DFT results

[PBE+D3(BJ)] rutile MgF2 [P42/mnm], +2% uniaxial strain along [001]: CBM effective mass = 0.53 mₑ
[PBE+D3] aluminum arsenide (AlAs), -0.5% [001] uniaxial strain (remark: doubtful: the result may have an error that comes from the set-up or the analysis): CBM effective mass = 0.33 mₑ; vs experiment: unstrained AlAs (F-43m): electron mass 0.34 m_e (300 K, density-of-states, per valley)
[DFT (PBE)] rutile SnO2, at p = 6 GPa: CBM effective mass = 0.20 mₑ; vs experiment: SnO2 (P42/mnm) at ambient pressure: electron mass 0.3 m_e (density-of-states)
[GLLB-SC] B2NP [I-42d], biaxially strained by +1.5% in the (110) plane, cell otherwise fixed (remark: doubtful): CBM effective mass = 0.36 mₑ
[DFT (PBE)] zinc oxide (ZnO), at p = 2 GPa: CBM effective mass = 0.14 mₑ; vs experiment: ZnO (hexagonal, P63mc) at ambient pressure: electron mass 0.27 m_e (300 K)
[DFT (PBEsol)] α-B6O, biaxially strained by -3% in the (0001) plane, cell otherwise fixed: CBM effective mass = 0.33 mₑ
[DFT (PBE)] zinc-blende BP [F-43m]: CBM effective mass = 0.31 mₑ; vs experiment: electron mass 0.67 m_e (zincblende, 300 K)
[r2SCAN meta-GGA] half-Heusler HfPtGe [F-43m], +2.4% uniaxial strain along [001], other dimensions held (remark: doubtful): CBM effective mass = 1.02 mₑ